Computed values

| Formula | Space group | Theory | Formation energy [eV/atom] |
|---|---|---|---|
| Rh₂FeTi₃ | Cmmm | r²SCAN | -0.6 |